Calculated properties

r2SCAN+rVV10 run on ZrTiSe6 (space group Pm) (remark: doubtful: it includes the strain energy of another functional's geometry) finished: mixing energy relative to ZrSe3 and TiSe3 in the P21/m structure = 12.08 meV atom⁻¹